HSE06 gives a neutral missing magnesium atom (V_Mg) (site 3 of 3) in Mg7Sb (P-6m2) (in the magnesium-rich limit, using a cell of 48 atoms) (remark: doubtful: it includes the strain energy of another functional's geometry) an E_form of 0.6 eV.